DFT results

crystal, space group, system, functional, remark, result
In–O cleavage reaction In(OH)2(H2O)–OSi(OH)3 + HF + H3O⁺ in water (indium silicate cluster model), -, "via initial addition of the incoming ligand to the metal, 1 M etchant as a preformed complex, 3 added explicit waters", LC-ωPBE-D3(BJ)/SMD//B3LYP-D4, "this method missed its lab check; includes the metal's uptake of water; the metal may hold too few waters; forms with a further bridge, which can be much lower, were left out", "product-complex free energy at 25 °C, referenced to the free reactants -88.1 kJ mol⁻¹"
rhombohedral BaTiO3, R3m, "substitutional Pt on the Ba site (Pt_{Ba}), using elemental reference phases for the atomic chemical potentials", rev-vdW-DF2 with HSE06 band edges, not checked against measurements, formation energy for EF in the middle of the band gap 8.18 eV; defect charge state q (EF at midgap) 0.00 e
a-In-Zn-O (cation ratio In:Zn = 1:5), -, "Zn atom (with a share of the trapped electrons; neighbours O at 1.93, 2.00 and 2.05 Å; nearest metal Zn at 2.43 Å; 4.16 Å from the defect) at interstitial H (charge -1; as a hydroxyl; nearest metals Zn at 2.4 Å, Zn at 2.4 Å, Zn at 2.5 Å, Zn at 2.6 Å and Zn at 2.6 Å)", HSE06 ΔSCF on r2SCAN geometries, "not checked against measurements; a learned potential made the glass; it may ionize in a larger cell; metals trap two of the electrons, and in HSE06 such forms are almost never as stable as charge +1; includes a lasting rearrangement of the glass; without the cell's charged background, about 0.2 eV higher per unit of positive charge", Zn 2p binding energy relative to the average for zinc in the defect-free film -0.28 eV
clean (100)-oriented TiN surface, -, "intact adsorbed ZnMe2, adsorption density 0.86 nm⁻²", r2SCAN on r2SCAN+rVV10 geometries, -, work function after adsorption 3.00 eV
TaN, P-62m, "I in an interstitial position (I_{i}), ground-state site, I source gas: I2", PBEsol on rescaled r2SCAN geometries, "not checked against measurements; the small cell strains the interstitial, raising its energy", solution energy without ZPE correction 11.95 eV; solution energy E_sol with r²SCAN ZPE 11.99 eV
"shorted PbTiO3-based FeCAP (P4mm phase, (001) orientation) with Pt(001) electrodes", -, "17 cation planes, terminated in PbO, fcc platinum electrodes lattice-matched to the film, ideally abrupt single domain, all top-interface outermost cations Ba-substituted, polarization directed away from the top interface, numbering from the interface P points away from", r2SCAN+rVV10, not checked against measurements, mean cation Bader charge q_Bader in cation plane 1 1.54 e; mean cation Bader charge q_Bader in cation plane 2 2.25 e; mean cation Bader charge q_Bader in cation plane 3 1.43 e; mean cation Bader charge q_Bader in cation plane 4 2.29 e; mean cation Bader charge q_Bader in cation plane 5 1.43 e; mean cation Bader charge q_Bader in cation plane 6 2.29 e
Mo3Al, Pm-3n, C_{i} migration, DFT (r2SCAN), not checked against measurements, 3D migration energy barrier Em without zero-point correction 0.63 eV; migration energy for three-dimensional diffusion including zero-point energy 0.60 eV
bare GaN(10-10), -, "Si atom (in Cl4Si2; bonded to 2 Cl and Si, and to N of the surface; one of 2 alike) of reacted Si2Cl6 (split into Cl4Si2 (on Ga and N) and 2 × Cl (on Ga)), coverage 1.01 per nm²", PBEsol ΔSCF on r2SCAN+rVV10 geometries, "its lab check passed, but had no case like this; other products may be lower", "Si 2p3/2 binding energy (referenced to the vacuum level of the adsorbate-free surface, calibrated to one measured line) 107.39 eV"
WO3, P2_1/c, Mn in an interstitial position (Mn_{i}), DD-RSH-CAM, a lower state may be missing; a less sure level; less sure for a partly filled d or f shell; an unsure finite-size correction; this method missed its lab check, transition level (+7/+3) above Ev 1.29 eV; transition level (+7/+3) below Ec 2.57 eV
ordinary C–C bond carrying an added F atom near the interface of SiO2 on the polar surfaces of 4H-SiC (model 4), -, "1.1 Å inside 4H-SiC from interface 1, SiO2/4H-SiC on the (0001) Si face", DFT (r2SCAN), one site in one model; the passivant doesn't stay bonded at the defect; its depth differs with its charge; not checked against measurements, "energy required to remove the F atom to a free neutral atom at fixed defect charge -1 5.26 eV; F binding energy Eb (free-atom reference, positive if bound, EF at 4H-SiC midgap) 2.81 eV; Eb vs. free F atom (EF = Ec of 4H-SiC, > 0 if bound) 4.11 eV"
amorphous phase of In-Ga-Zn-O with 4:1:1 cation stoichiometry, -, "O atom (bonded to 1 In, 2 Ga and 1 Zn at 1.88 to 2.27 Å), undefected host, quenched structure no. 7", HSE06 on r2SCAN geometries, such values missed their lab check; a learned potential made the glass, ¹⁷O C_Q -3.21 MHz
amorphous InGaZnO4 with an amorphous HfO2 overlayer, -, O atom (bonded to 4 Hf at 2.20 to 2.46 Å; 1.3 Å from the defect's centre; 3.0 Å into the amorphous HfO2 from the interface) at an O vacancy (charge +2; 3.7 Å into the amorphous HfO2 from the interface) in a stack, r2SCAN ΔSCF on HSE06 geometries, atoms' shifts narrowly missed their lab check; one small model of the interface; includes a wider rearrangement of the stack, EB − ⟨EB⟩ for O 1s (average taken inside the amorphous HfO2 without the defect) 1.01 eV